Simulation summary

| Crystal | Case | Functional | Remark | Isotropic ²⁷Al hyperfine coupling a [MHz] | Axial ²⁷Al hyperfine coupling b (A∥ = a + 2b) [MHz] |
|---|---|---|---|---|---|
| aluminium nitride (AlN) | (O_N + Ti_Al) complex, charge -1, spin 3/2, about C1 symmetry, nucleus: Al with 4 N at 1.81 to 1.90 Å, 3.2 Å from the atom with the most spin | PBEsol on HSE06 geometries | the isotropic part lacks core polarization | 14.4 | 0.75 |
| α-aluminum(III) oxide | (La_Al + Cuᵢ) complex, charge +3, spin 1, about C1 symmetry, nucleus: Al with 6 O at 1.80 to 1.98 Å and 1 Cu at 2.27 Å, 2.27 Å from the atom with the most spin | r2SCAN on HSE06 geometries | the isotropic part lacks core polarization | -4.92 | 0.66 |